Simulation summary

amorphous Si3N4 terminated with 4.3 F atoms and 4.3 NH groups per nm², etch step H(g) → H (on the site's neighbour N), with none of the surface's bonds parted (the first reaction of H• near the Si-N back bond (to *NH) of (*N)2(*NH)SiF), near the site: one N that starts bonded to H at 1.01, Si at 1.69 and Si at 1.71 Å, 1.16 nm² cell; HSE06-D3(BJ)//r²SCAN+rVV10 (remark: not checked against measurements; its edge-sharing tetrahedra may be unusually reactive; one patch of a glass that a learned potential made; one site of one small amorphous model; the surface is metastable, as it has a lower form); reaction energy ΔE_r (product relative to isolated reactants): -0.74 eV
amorphous Ga-Zn oxide (Ga:Zn = 2:1), Zn atom (neighbours O at 1.92, 1.95, 1.95 and 1.96 Å; nearest metal Zn at 2.78 Å), defect-free, quenched sample 7; r²SCAN ΔSCF (remark: not checked against measurements; a learned potential made the glass); Zn 2p core-level binding energy shift relative to the Zn average in the defect-free film: 0.08 eV
aqueous [Sn(C2H4NO2)(OH)5]²⁻, octahedral, singlet, ligand bound by 1 amine N; ligand, in any protonation state: glycinate; ωB97M-V/SMD//B3LYP-D4 with no outer waters; Wiberg bond order between tin and the ligand's amine nitrogen: 0.32; smallest Wiberg bond order among the Sn–OH bonds: 0.51; WBI_max(Sn–OH): 0.54
bare Rh(111), band of the rock of CH3 bonded to C (mixed with the wag of CH2 bonded to C and Zn; the 2nd highest in wavenumber of 4 such; one mode per cell) at the reacting site after the step ZnEt2 → ZnEt* + Et*, 1.0 nm² cell; r²SCAN+rVV10 (remark: not checked against measurements; the product may have lower forms); infrared band strength per cell for out-of-plane polarisation: 50 km/mol
Cl_O in amorphous In-Ga-Zn-O (In:Ga:Zn = 1:4:1), site mean, E_F set to the CBM, μ values = ½E(Cl2) and ½E(O2); HISS (remark: a learned potential made the glass; not checked against measurements); formation energy in charge state +1: 2.83 eV
amorphous InGaZnO_x (In/Ga/Zn molar ratio 10/1/1), In atom (bonded to 5 O; to 6 O without the defect; 2.88 Å from the defect) at an O vacancy (charge +2; the missing O was bonded to 3 In and 1 Ga; nearest metals Ga at 2.0 Å, In at 2.3 Å, In at 2.4 Å, In at 2.9 Å and In at 3.5 Å); DFT-r2SCAN (remark: not checked against measurements; a learned potential made the glass; includes a lasting rearrangement of the glass; without the cell's charged background, about 0.2 eV higher per unit of positive charge; with the core hole its sign may differ); In 1s BE shift (initial state only) vs. mean In BE of the defect-free film: 0.01 eV; initial-state In 1s core-level shift (CLS) from the same atom's binding energy in the pristine structure: 0.09 eV
zb-Al0.67Sc0.33N:Zn,Si with Zn on 8.33% and Si on 8.33% of cation sites, stress-free, Al24Sc16Si4Zn4N48 SQS supercell, one configuration; DFT (LDA) (remark: not checked against measurements); lattice constant a: 4.490 Å
homogeneous gas reaction in which WH2Cl3 and AlH3 swap ligands to yield WH3Cl2 and AlH2Cl; ωB97M-V//ωB97X-D3(BJ) (remark: not checked against measurements; a structure keeps a stray imaginary mode; strong spin-orbit coupling is left out); heat of reaction ΔH at 298 K: -61.4 kJ mol⁻¹; reaction Gibbs energy Δ_rG at 100 °C and 1 bar: -63.5 kJ mol⁻¹; reaction Gibbs energy Δ_rG at 200 °C and 1 bar: -64.6 kJ mol⁻¹; reaction Gibbs energy Δ_rG at 300 °C and 1 bar: -65.8 kJ mol⁻¹; reaction Gibbs energy Δ_rG at 400 °C and 1 bar: -67.1 kJ mol⁻¹
non-crystalline Ga-Zn oxide of metal composition Ga:Zn = 1:5, O atom (neighbours Ga at 1.85 Å (which has 4 O), Zn at 1.96 Å (3 O), Zn at 2.00 Å (4 O), Zn at 2.01 Å (4 O); 5.38 Å from the defect) at an O vacancy holding one H (charge 0; as H on metal; the missing O was bonded to 4 Zn; nearest metals Zn at 1.8 Å, Zn at 1.9 Å, Zn at 2.1 Å, Zn at 2.4 Å and Zn at 3.6 Å); DFT-r2SCAN (remark: not checked against measurements; a learned potential made the glass; this form is never the stable one in HSE06); Fermi contact coupling A_iso of ¹⁷O: -48.7 MHz; smallest-magnitude principal value of the ¹⁷O hyperfine tensor: -38.7 MHz; intermediate-magnitude ¹⁷O A-tensor principal component: -38.8 MHz; ¹⁷O hyperfine principal value (largest in magnitude): -68.4 MHz
magnesium oxide MgO [Fm-3m, cubic], Co_Mg defect, charge 0, spin 3/2, about D2h symmetry; DFT-HSE06; spin population summed over all Co atoms: 2.72 electrons; spin population summed over all Mg atoms: 0.01 electrons; spin population summed over all O atoms: 0.27 electrons
bare (110) surface of rutile TiO2, recoil ejection of O from the surface, primary knock-on atom O in the topmost position, 2 O–Ti bonds to the slab, directed along the normal toward vacuum, 1.15 nm² cell, 0 K; PBEsol on r²SCAN geometries (remark: not checked against measurements); unrelaxed binding energy of O (cost of removal as a neutral atom, all atoms fixed): 8.54 eV
reaction of HF with the hafnium silicate model compound HfF3-OSi(OH)3 to break the Hf–O bond under aqueous conditions, pathway with the entering group first bound to the metal, at 1 M etchant with 3 more explicit waters; LC-ωPBE-D3(BJ)/SMD//B3LYP-D4 (remark: this method missed its lab check; in ωB97M-V/SMD it lies below a neighboring minimum, so is no barrier from that side; includes the metal's uptake of water; the metal may hold too few waters; forms with a further bridge, which can be much lower, were left out); TS2 free energy referenced to the free reactants (H-transfer step, T = 25 °C): -84.6 kJ mol⁻¹
Al on Ga's site near the interface of amorphous SiO2 on β-Ga2O3(-201), β-Ga2O3, d = 2.5 Å from interface 1; DFT-HSE06 (remark: one site in one model; shallow levels aren't counted; includes a wider rearrangement of the stack); thermodynamically stable charge state with Fermi level at the valence band edge of β-Ga2O3: 2 e; equilibrium charge state for E_F at E_C of β-Ga2O3: 0.00 e
regular Si-O bond near the interface of orthorhombic Hf0.5Zr0.5O2(100) on amorphous SiO2, 0.6 Å into the amorphous SiO2 from interface 1, total charge 0, reaction: among the atoms of Si-O + NH3, a step that breaks Hf-O, Hf-O and N-H and forms Hf-O and O-H; DFT-r2SCAN (remark: one path at one site in one model; not checked against measurements); ΔE = E_final − E_initial: 2.49 eV
monoclinic HfO2 [P2_1/c, monoclinic], Ta_Hf-Ca_Hf complex, charge -2, spin 1/2, about C1 symmetry, nucleus: O with 1 Ta at 2.04 Å and 2 Hf at 2.06 to 2.12 Å, 2.04 Å from the atom with the most spin; DFT-HSE06; smallest-magnitude principal value of the ¹⁷O hyperfine tensor: -3.25 MHz; ¹⁷O principal hyperfine coupling constant (middle by magnitude): 6.11 MHz; largest-magnitude principal value of the ¹⁷O hyperfine tensor: 7.86 MHz; core-polarization contribution to the ¹⁷O isotropic hyperfine coupling constant: 0.96 MHz
pristine Ir(111), band of the antisymmetric C-H stretch of CH3 bonded to C (one mode per cell) at the reacting site after the step Pt(MeCp)Me3 → Pt(MeCp)Me2* + Me*, in-plane cell area of 1.0 nm²; rev-vdW-DF2 (remark: such values missed their lab check in r2SCAN+rVV10; other bonds also changed, which the equation doesn't show; the product may have lower forms); harmonic vibrational frequency: 3021 1/cm
zinc oxide ZnO [P6_3mc, hexagonal], hexagonal wurtzite, uniaxial [2-1-10] tension superimposed on a constant hydrostatic tensile preload of 2 GPa, other stresses relaxed, stress and strain zeroed after preloading; DFT-r2SCAN; length of the most stretched Zn–O bond at 12.5% tensile strain: 2.030 Å; length of the most stretched Zn–O bond at 15% tensile strain: 2.044 Å; length of the most stretched Zn–O bond at 17.5% tensile strain: 2.056 Å; length of the most stretched Zn–O bond at 18.2% tensile strain: 2.060 Å; length of the most stretched Zn–O bond at 20% tensile strain: 2.060 Å
reaction AlCl* → Al* + Cl* on Al/Rh-terminated RhAl(110) precovered with 8.9 O per nm², in-plane cell area 1.01 nm²; r²SCAN+rVV10//rev-vdW-DF2 (remark: the same calculation in rev-vdW-DF2 missed its lab check on clean surfaces' barriers; the surface itself rearranges; the saddle has no imaginary mode on a rigid slab; the layer rearranges into a higher form than its reference, and a lower one may exist; may include a further rebuilding of the surface); E_a,rev (from separately adsorbed products): 1.04 eV
the aqueous cleavage of the Si-C bond of SiF3-C2H5 (a cluster model of a low-k film, as made or after a plasma) by F⁻, 3 further explicit waters, etchant at 1 mol/L, an alternative to the lowest path found, associative path; DLPNO-CCSD(T)/CBS//B3LYP-D4 plus ωB97M-V/SMD solvation (remark: this method missed its lab check); effective activation Gibbs energy at 25 °C (maximum rise above the lowest preceding minimum, reactants included): 150.1 kJ mol⁻¹
non-crystalline In-Ga oxide of metal composition In:Ga = 1:2, Ga atom (bonded to 5 O at 1.90 to 2.00 Å), quenched sample no. 3, free of defects; r²SCAN with semicore states (remark: such values missed their lab check; a learned potential made the glass); nuclear quadrupole coupling constant C_Q of ⁷¹Ga: 15.1 MHz
reaction H2* + Cl* → HCl* + H* on Si-terminated C54-TiSi2(111) precovered with 10.3 Cl per nm², in-plane cell area 1.36 nm²; rev-vdW-DF2 (remark: this method missed its lab check on clean surfaces' barriers; the surface itself rearranges; the layer rearranges into a lower form than its reference; an adsorbed state may be short-lived; the layer has a lower arrangement that the search missed; the barrier may be far too high, as the path may not begin at the reactant's lowest pose; may include a further rebuilding of the surface; a lower path, on which other bonds change too, may exist); activation barrier from reactants adsorbed at infinite separation: 1.51 eV; E_a,rev (from separately adsorbed products): 1.27 eV
gallium arsenide GaAs [F-43m, cubic], Au_Ga substitutional defect at a 90° Shockley partial with Ga core, Burgers vector 1/6⟨112⟩, line along ⟨110⟩, glide plane (111), core structure: glide set, with the double-period reconstruction, one defect per 16.0 Å of line; DFT-r2SCAN (remark: this method missed its lab check in Si); defect–dislocation interaction energy, attraction counted as positive, Fermi energy 0.21 eV above the valence band edge: 1.68 eV; defect–dislocation interaction energy, attraction counted as positive, Fermi energy 0.82 eV above the valence band edge: 0.71 eV
amorphous Ga-Zn oxide (Ga:Zn = 5:1), O atom (bonded to 3 Ga; 3.78 Å from the defect) at an O vacancy (charge +2; the missing O was bonded to 2 Ga and 1 Zn; nearest metals Ga at 2.0 Å, Ga at 2.1 Å, Zn at 2.5 Å, Ga at 3.6 Å and Zn at 3.7 Å); DFT-r2SCAN (remark: such values missed their lab check; a learned potential made the glass); ¹⁷O quadrupolar coupling constant C_Q: 5.93 MHz; asymmetry parameter η of the electric field gradient tensor: 0.44
cadmium selenide CdSe [P6_3mc, hexagonal], Te replacing Se at the I_2 fault, (0001) plane,, charge state 0; r²SCAN (VASP) (remark: not checked against measurements); segregation energy at the site closest to the fault plane (negative = bound): -0.009 eV
sublimation 1/2 Ga2(C6H14NO)2(Me)4(s) → GaC8H20NO(g) (C6H14NO has SMILES CC(C)N([O-])C(C)C), 1-formula-unit primitive cell of a hypothetical P-1 molecular crystal, packed as in the analogous Al compound; rev-vdW-DF2 (remark: this method missed its lab check on differences between like compounds; probably too high, as the crystal has no thermal expansion or disorder); molar sublimation entropy Δ_subS_m(298 K, 1 bar): 251 J/(mol K)
monolayer HfSSe on monolayer ZrS2, Se-Hf-S from the bottom, in AbC CbA stacking, stacking written from the bottom layer up, anion sites capitalized, lattice mismatch fully accommodated by strain; optB86b-vdW (remark: not checked against measurements; sensitive to the choice of valence shells); total energy relative to the AbC AcB stacking: 66.06 meV per unit cell; van der Waals gap (distance between facing atomic planes): 3.541 Å
electron-induced loss of a singly charged chlorine cation from gas-phase NbCl5(PH3) leaving neutral NbCl4(PH3) and 2 free electrons; CCSD(T)//ωB97X-D3(BJ) (remark: not checked against measurements); reaction threshold energy from thermochemistry at 0 K: 15.82 eV
amorphous Ga2O3, Ga atom (bonded to 4 O at 1.79 to 1.87 Å), defect-free, quenched sample 7; LAK on r²SCAN geometries (remark: such values missed their lab check; a learned potential made the glass); nuclear quadrupole coupling constant C_Q of ⁷¹Ga: -19.2 MHz
Cu [Fm-3m, cubic], Co_Cu–P_Cu defect pair, 108-site cell, d_pair = 3.59 Å, site-to-site distance 3.57 Å, 4 host neighbors in common; DFT-r2SCAN; excess relaxation volume of the pair over the two separated defects combined: 0.0 Å³; maximum host-atom displacement: 0.03 Å; Bader charge on Co: 0.20 e; d_min(Co-Cu): 2.52 Å; offset Δr(Co) from the lattice site: 0.03 Å; Bader charge on P: -0.56 e
non-crystalline In-Ga oxide of metal composition In:Ga = 1:5, Ga atom (bonded to 4 O at 1.83 to 1.86 Å), quenched sample no. 7, free of defects; r²SCAN with semicore states (remark: such values missed their lab check; a learned potential made the glass); nuclear quadrupole coupling constant C_Q of ⁷¹Ga: 18.4 MHz
one Cs atom on substrate-free monolayer 1H-WSe2 with a W-centred vacancy including three of its first-shell Se atoms (cut from the top face); RPBE on r²SCAN+rVV10 geometries (remark: the same calculation in r2SCAN+rVV10 missed its lab check); binding strength at the deepest site, measured from the isolated atom (positive if bound): 2.09 eV; energy at the most stable site relative to an adatom on the pristine sheet: -1.47 eV
atomic P on the Mo/Si-terminated tetragonal MoSi2(110) surface, 1.9 P atoms/nm², most stable site; rev-vdW-DF2; height of the phosphorus atom over the uppermost atoms of the pristine surface: 1.71 Å; shortest d(P–Si): 2.24 Å; P Bader charge: -1.05 e